Calculated properties

We ran PBEsol on As_Si (next to 5 Si and 5 Ti) in ordered TiGe0.5Si1.5 in C2 (dopant: As, 16.7%) and found that its average DOS within approximately ±0.4 eV of the Fermi level is 0.330 states/eV per atom.
When GeSiN2O in P21 is calculated with HSE06@PBE, the calculated Eg is 5.36 eV.
We ran PBE on ordered Ta0.5Nb0.5As0.5P0.5 (010) in Pc (t_film = 14.5 Å) and found that its surface energy per unit area is 1.88 J/m2.
When CsKAgInCl6 in F-43m is calculated with PBEsol, the mass density is 3.666 g/cc, the avg. NN distance rNN is 2.761 Å, the lattice parameter along the a axis is 10.32 Å, the average distance between Cs and its 12 nearest neighbours is 3.651 Å and the average distance between K and its 12 nearest neighbours is 3.651 Å.